1. a single Mo adatom at a B step (with a triangular microfacet) of Os(0001): DFT-PBEsol (remark: the same calculation in r2SCAN+rVV10 missed its lab check on barriers) upper-terrace diffusion barrier (hopping) 0.680 eV, migration barrier along the step bottom, by hopping 0.821 eV, interlayer hopping barrier E<sub>a</sub>, upper step edge → lower terrace 0.838 eV, ES barrier for descent by hopping, E<sub>saddle</sub>(step) − E<sub>saddle</sub>(terrace) 0.306 eV, E<sub>ex</sub> for descent of the step (from the upper edge) 1.101 eV, Schwoebel barrier for exchange at the step edge (descent saddle less terrace saddle) 0.570 eV
2. a-SiBCN containing 8 at.% H (Si<sub>28</sub>B<sub>24</sub>N<sub>54</sub>C<sub>8</sub>H<sub>10</sub> cell), reaction B-N + CH3OH → B-OCH3 + H-N of one molecule with one B-N bond, at one 1.51 Å bond picked as typical, with the attacked B bonded to 2 N and 1 C, and the leaving N to 1 B and 2 Si at angles of 124° and 140° to the bond: r²SCAN on r²SCAN+rVV10 geometries (remark: barely checked against measurements; the glass is a bond-switching model; this glass's gap and easiest reactions may be those of defects; probably about 0.2 eV too low, to judge by coupled cluster on molecules; the attacked bond doesn't fully break) transition-state energy relative to the gas-phase molecule and pristine glass 2.52 eV, barrier height from the molecule's lowest-energy configuration adjacent to the bond 2.77 eV
3. a-Ga-Zn-O (cation ratio Ga:Zn = 5:1), Ga atom (bonded to 5 O at 1.87 to 1.95 Å), defect-free, quenched sample 7: r²SCAN with semicore states (remark: such values missed their lab check; a learned potential made the glass) ⁷¹Ga C_Q 25.9 MHz
4. a-In-Ga-O (cation ratio In:Ga = 2:1), O atom (neighbours In at 2.16 Å (which has 5 O), In at 2.18 Å (4 O), In at 2.27 Å (5 O), In at 2.30 Å (6 O); 2.48 Å from the defect) at an O vacancy holding one H (charge +1; as H on metal; the missing O was bonded to 2 In and 1 Ga; nearest metals In at 1.9 Å, Ga at 2.0 Å, In at 2.5 Å, In at 3.4 Å and In at 3.4 Å): DFT (r2SCAN) (remark: such values missed their lab check; a learned potential made the glass) electric quadrupole coupling constant C_Q of the O-17 nucleus -1.90 MHz, EFG asymmetry parameter η 0.57